Compound; Case; Theory; Remark; Adsorption energy (negative if bound) [eV]
Ti(OtBu)4 adsorbed on hydroxylated α-Al2O3(0001), with 15.3 bridging OH per nm²; molecular adsorption, coverage 0.73 nm⁻²; rev-vdW-DF2//r2SCAN+rVV10; not checked against measurements; -0.94
HF adsorbed on chlorinated m-HfO2(-111) (2.3 nm⁻² terminal Cl, 6.9 nm⁻² bridging Cl); molecular adsorption, coverage 0.76 nm⁻²; HSE06-D3//r2SCAN+rVV10; "not checked against measurements; at best metastable, as a reacted form is lower in r2SCAN+rVV10"; -0.33
(CH3)2AlCl adsorbed on unterminated GaN(10-10); molecular adsorption, coverage 1.01 nm⁻²; rev-vdW-DF2//r2SCAN+rVV10; "not checked against measurements; counts from the monomer, though the vapour can be largely dimers; at best metastable, as a reacted form is lower in r2SCAN+rVV10"; -2.62
SOCl2 adsorbed on α-cristobalite SiO2(101) with 2.4 OSiMe3 and 2.4 OH per nm²; coverage 0.61 per nm², intact; r2SCAN+rVV10; "not checked against measurements; distant slab atoms move, so it may depend on the cell's size; one of several forms of this termination; at best metastable, as a reacted form is lower in r2SCAN+rVV10"; -0.51